Calculated properties

[PBE] AgAlOSe (Pmm2, #25): average DOS within approximately ±0.2 eV of the Fermi level = 0.128 states/eV per atom
[PBEsol] Hf2Ag (I4/mmm, #139), at 1.5 GPa: average DOS within approximately ±0.2 eV of the Fermi level = 0.414 states/eV per atom, average vF = 4.752 10⁵ m/s
[PBEsol] ErCoCuB2 (I-4m2, #119): average DOS within approximately ±0.2 eV of the Fermi level = 2.164 states/eV per atom, electron spin polarization in an energy window around EF = -64.13 %, maximum local spin moment = 2.628 μB
[r2SCAN] NaPt3C (P6/mmm, #191), fixed NaPt3B cell: average DOS within approximately ±0.2 eV of the Fermi level = 0.187 states/eV per atom